DFT results

According to HSE06 hybrid DFT, a pair made of an As vacancy and Si substituting for Al in B3 aluminium arsenide (lowest formation energy configuration for each q) (remark: the pair may not be bound; it may have changed its form; not checked against measurements) has an E_f(ε) − E_f(0) for charge state q = +2 with E_F at the VBM, biaxial strain ε = -2% in the (001) plane, most favorable orientation of 78 meV. According to r2SCAN+rVV10, a Ga dangling bond backed by two As atoms and one O atom near the Al₂O₃ interface with the cation-terminated (001) face of In₀.₅Ga₀.₅As (0.5 Å into the In0.5Ga0.5As from interface 2, the lower cation-terminated (001) face of In0.5Ga0.5As against Al2O3, total charge 0, reaction: Ga• + H2S → Ga-SH + H) (remark: one path at one site in one model; the released atom ends up bonded, not free; the end is hardly a minimum; not checked against measurements) has a FS energy referenced to the separated reactants, neutral dangling bond and gas-phase H₂S of 0.32 eV. At the HISS level, N on O's site with added H near the interface of amorphous Al2O3 on β-Ga2O3(-201) (depth 5.9 Å in β-Ga₂O₃ (from interface 1)) (remark: one site in one model; its depth differs with its charge; not checked against measurements) shows a binding energy E_b referenced to an isolated H atom, positive for a bound state, with the defect charge unchanged at +1 of 4.48 eV, a binding energy E_b referenced to an isolated H atom, positive for a bound state, with the defect charge unchanged at 0 of 4.28 eV, a binding energy (positive if bound) relative to a free H atom (Fermi level at the VBM of β-Ga2O3) of 4.48 eV, a binding energy (positive if bound) relative to a free H atom (Fermi level at mid-gap of β-Ga2O3) of 3.98 eV and a binding energy (positive if bound) relative to a free H atom (Fermi level at the CBM of β-Ga2O3) of 1.31 eV. According to r2SCAN with HSE06 band edges, the W interstitial in ordered Ga₀.₇₅Al₀.₂₅P (P4̄3m, No. 215) (alloy with ordered site occupancies) (remark: a lower state may be missing; such peaks were too low in GaN) has a PL peak position for radiative electron capture by the +1 charge state of 1.05 eV.